[rVV10] AsS (space group C2/m), Br_S center, substituted fraction x = 1/24: substitution energy = 0.6 eV